First-principles data

According to r2SCAN+rVV10, HgZnSe2 [Pmn21] has a mean atoms-in-molecules (AIM) basin volume for Hg of 26.0 Å3, a mean atoms-in-molecules (AIM) basin volume for Zn of 15.0 Å3 and a mean atoms-in-molecules (AIM) basin volume for Se of 30.4 Å3.
According to r²SCAN, Ru2SnP [Pmmn] has a mean atoms-in-molecules (AIM) basin volume for Ru of 16.1 Å3, a mean atoms-in-molecules (AIM) basin volume for Sn of 19.5 Å3 and a mean atoms-in-molecules (AIM) basin volume for P of 12.9 Å3.
According to r²SCAN, Ag9Zn2Sn [P4/mmm] has a mean atoms-in-molecules (AIM) basin volume for Ag of 17.7 Å3, a mean atoms-in-molecules (AIM) basin volume for Zn of 13.9 Å3 and a mean atoms-in-molecules (AIM) basin volume for Sn of 20.3 Å3.
According to r2SCAN+rVV10, Cs2TaI4Br2 [C2/m] has a mean atoms-in-molecules (AIM) basin volume for Cs of 38.3 Å3, a mean atoms-in-molecules (AIM) basin volume for Ta of 14.9 Å3, a mean atoms-in-molecules (AIM) basin volume for I of 47.5 Å3 and a mean atoms-in-molecules (AIM) basin volume for Br of 37.7 Å3.
At the r²SCAN level, In3Ga8Sn3 [Immm] shows a mean atoms-in-molecules (AIM) basin volume for In of 25.2 Å3, a mean atoms-in-molecules (AIM) basin volume for Ga of 19.9 Å3 and a mean atoms-in-molecules (AIM) basin volume for Sn of 26.7 Å3.
According to r2SCAN+U, TlSn2VF8 [P-1] has a mean atoms-in-molecules (AIM) basin volume for Tl of 30.2 Å3, a mean atoms-in-molecules (AIM) basin volume for Sn of 21.3 Å3, a mean atoms-in-molecules (AIM) basin volume for V of 8.0 Å3 and a mean atoms-in-molecules (AIM) basin volume for F of 14.5 Å3.
According to r²SCAN, Pd8InP2 [C2/m] has a mean atoms-in-molecules (AIM) basin volume for Pd of 16.1 Å3, a mean atoms-in-molecules (AIM) basin volume for In of 15.5 Å3 and a mean atoms-in-molecules (AIM) basin volume for P of 12.0 Å3.
At the r²SCAN level, Y2PtAu [Fm-3m] shows a mean atoms-in-molecules (AIM) basin volume for Y of 14.9 Å3, a mean atoms-in-molecules (AIM) basin volume for Pt of 30.0 Å3 and a mean atoms-in-molecules (AIM) basin volume for Au of 28.2 Å3.
According to r2SCAN+rVV10, C22H23ClN2O3 [P1] has a mean atoms-in-molecules (AIM) basin volume for C of 8.2 Å3, a mean atoms-in-molecules (AIM) basin volume for H of 6.4 Å3, a mean atoms-in-molecules (AIM) basin volume for O of 13.9 Å3, a mean atoms-in-molecules (AIM) basin volume for N of 18.0 Å3 and a mean atoms-in-molecules (AIM) basin volume for Cl of 29.1 Å3.
At the r²SCAN level, rock-salt SnAs [Fm-3m] shows a mean atoms-in-molecules (AIM) basin volume for Sn of 21.9 Å3 and a mean atoms-in-molecules (AIM) basin volume for As of 25.7 Å3.
At the r2SCAN+U level, AgNiIrF6 [P-31c] shows a mean atoms-in-molecules (AIM) basin volume for Ag of 20.3 Å3, a mean atoms-in-molecules (AIM) basin volume for Ni of 9.0 Å3, a mean atoms-in-molecules (AIM) basin volume for Ir of 14.5 Å3 and a mean atoms-in-molecules (AIM) basin volume for F of 13.8 Å3.
According to r2SCAN+rVV10, Hg2MnTa2Se6 [C2/m] has a mean atoms-in-molecules (AIM) basin volume for Hg of 35.5 Å3, a mean atoms-in-molecules (AIM) basin volume for Mn of 11.4 Å3, a mean atoms-in-molecules (AIM) basin volume for Ta of 13.2 Å3 and a mean atoms-in-molecules (AIM) basin volume for Se of 28.5 Å3.
According to r²SCAN, Pt5TlAs [P4/mmm] has a mean atoms-in-molecules (AIM) basin volume for Pt of 17.9 Å3, a mean atoms-in-molecules (AIM) basin volume for Tl of 15.6 Å3 and a mean atoms-in-molecules (AIM) basin volume for As of 12.4 Å3.
At the r2SCAN+rVV10 level, LiTl2YBr6 [P21/c] shows a mean atoms-in-molecules (AIM) basin volume for Li of 3.9 Å3, a mean atoms-in-molecules (AIM) basin volume for Tl of 31.5 Å3, a mean atoms-in-molecules (AIM) basin volume for Y of 14.6 Å3 and a mean atoms-in-molecules (AIM) basin volume for Br of 37.2 Å3.
According to r²SCAN, Y4Ni3Cu [Pmm2] has a mean atoms-in-molecules (AIM) basin volume for Y of 17.1 Å3, a mean atoms-in-molecules (AIM) basin volume for Ni of 23.7 Å3 and a mean atoms-in-molecules (AIM) basin volume for Cu of 23.6 Å3.
According to r²SCAN, MnNi3Zn4 [Immm] has a mean atoms-in-molecules (AIM) basin volume for Mn of 10.9 Å3, a mean atoms-in-molecules (AIM) basin volume for Ni of 12.8 Å3 and a mean atoms-in-molecules (AIM) basin volume for Zn of 12.1 Å3.
At the r²SCAN level, LaRuIn [Pnma] shows a mean atoms-in-molecules (AIM) basin volume for La of 22.3 Å3, a mean atoms-in-molecules (AIM) basin volume for Ru of 24.3 Å3 and a mean atoms-in-molecules (AIM) basin volume for In of 22.2 Å3.
According to r²SCAN, La2PdPt4Si3 [P-4m2] has a mean atoms-in-molecules (AIM) basin volume for La of 20.0 Å3, a mean atoms-in-molecules (AIM) basin volume for Pd of 17.3 Å3, a mean atoms-in-molecules (AIM) basin volume for Pt of 22.9 Å3 and a mean atoms-in-molecules (AIM) basin volume for Si of 12.8 Å3.
According to r²SCAN, LiCmMo2O8 [I-4] has a mean atoms-in-molecules (AIM) basin volume for Li of 4.0 Å3, an average Bader volume of Cm of 16.2 Å3, a mean atoms-in-molecules (AIM) basin volume for Mo of 9.6 Å3 and a mean atoms-in-molecules (AIM) basin volume for O of 14.2 Å3.
At the r2SCAN+rVV10 level, Rb2TcI2Cl4 [I4/mmm] shows a mean atoms-in-molecules (AIM) basin volume for Rb of 28.8 Å3, a mean atoms-in-molecules (AIM) basin volume for Tc of 13.4 Å3, a mean atoms-in-molecules (AIM) basin volume for I of 43.8 Å3 and a mean atoms-in-molecules (AIM) basin volume for Cl of 31.2 Å3.
According to r²SCAN, Y3RuCu2 [P4/mmm] has a mean atoms-in-molecules (AIM) basin volume for Y of 15.9 Å3, a mean atoms-in-molecules (AIM) basin volume for Ru of 26.6 Å3 and a mean atoms-in-molecules (AIM) basin volume for Cu of 24.1 Å3.
According to r²SCAN, Ni5Se8 [F-43m] has a mean atoms-in-molecules (AIM) basin volume for Ni of 11.1 Å3 and a mean atoms-in-molecules (AIM) basin volume for Se of 23.3 Å3.
At the r2SCAN+rVV10 level, GaSb4Te7 [P-3m1] shows a mean atoms-in-molecules (AIM) basin volume for Ga of 18.1 Å3, a mean atoms-in-molecules (AIM) basin volume for Sb of 25.6 Å3 and a mean atoms-in-molecules (AIM) basin volume for Te of 36.5 Å3.
According to r²SCAN, IrCu8 [I4/mmm] has a mean atoms-in-molecules (AIM) basin volume for Ir of 17.3 Å3 and a mean atoms-in-molecules (AIM) basin volume for Cu of 11.1 Å3.
According to r²SCAN, SrYIn2 [P4/mmm] has a mean atoms-in-molecules (AIM) basin volume for Sr of 21.6 Å3, a mean atoms-in-molecules (AIM) basin volume for Y of 18.9 Å3 and a mean atoms-in-molecules (AIM) basin volume for In of 39.2 Å3.
According to r²SCAN, Ag2Zn5Ga5 [C2/m] has a mean atoms-in-molecules (AIM) basin volume for Ag of 18.9 Å3, a mean atoms-in-molecules (AIM) basin volume for Zn of 14.9 Å3 and a mean atoms-in-molecules (AIM) basin volume for Ga of 17.5 Å3.
According to r²SCAN, La2RhAuCd4 [Amm2] has a mean atoms-in-molecules (AIM) basin volume for La of 23.4 Å3, a mean atoms-in-molecules (AIM) basin volume for Rh of 22.7 Å3, a mean atoms-in-molecules (AIM) basin volume for Au of 25.7 Å3 and a mean atoms-in-molecules (AIM) basin volume for Cd of 23.4 Å3.
According to r²SCAN, Sc2Fe3Si4 [P21/c] has a mean atoms-in-molecules (AIM) basin volume for Sc of 10.2 Å3, a mean atoms-in-molecules (AIM) basin volume for Fe of 12.8 Å3 and a mean atoms-in-molecules (AIM) basin volume for Si of 15.9 Å3.
According to r²SCAN, YbCo6Ge6 [P6/mmm] has a mean atoms-in-molecules (AIM) basin volume for Yb of 13.6 Å3, a mean atoms-in-molecules (AIM) basin volume for Co of 11.6 Å3 and a mean atoms-in-molecules (AIM) basin volume for Ge of 15.2 Å3.
According to r²SCAN, Yb2CuGe6 [Amm2] has a mean atoms-in-molecules (AIM) basin volume for Yb of 15.9 Å3, a mean atoms-in-molecules (AIM) basin volume for Cu of 14.4 Å3 and a mean atoms-in-molecules (AIM) basin volume for Ge of 21.4 Å3.
At the r²SCAN level, Li9NS3 [Pm-3m] shows a mean atoms-in-molecules (AIM) basin volume for Li of 3.4 Å3, a mean atoms-in-molecules (AIM) basin volume for N of 27.9 Å3 and a mean atoms-in-molecules (AIM) basin volume for S of 35.5 Å3.
At the r²SCAN level, BaRu(BO3)2 [R-3c] shows a mean atoms-in-molecules (AIM) basin volume for Ba of 24.1 Å3, a mean atoms-in-molecules (AIM) basin volume for Ru of 10.7 Å3, a mean atoms-in-molecules (AIM) basin volume for B of 1.7 Å3 and a mean atoms-in-molecules (AIM) basin volume for O of 14.2 Å3.